Within the study of adsorption in HSE06 (starting from r2SCAN+rVV10's structures), the (10-10) surface of TlVCl3 [P63/mmc] is found to have an adsorption energy of CO by HSE06 of -0.08 eV.

the CuC2H4SI(0 0 1) surface [P-1, No. 2] (slab: large) was studied in the study of adsorption in HSE06 (starting from r2SCAN+rVV10's structures), where its adsorption energy of CO by HSE06 equals -0.02 eV.

the Ag2HgSiTe2S2(1 0 0) surface [C2, No. 5] was studied in the study of adsorption in HSE06 (starting from r2SCAN+rVV10's structures), where its adsorption energy of CO by HSE06 equals -0.14 eV.

Within the study of adsorption in HSE06 (starting from r2SCAN's structures), the CsCu3O2(0001) surface [P-3m1, No. 164] is found to have an adsorption energy of CO by HSE06 of -0.08 eV.